Crystal; Symmetry; System; Functional; Remark; Substitution energy E_sub [eV]
Ga3Al2PAs4; P1; S substituting for As (site 4 of 4), 1 in 12; HSE06 hybrid DFT; doubtful: it includes the strain energy of another functional's geometry; 0.87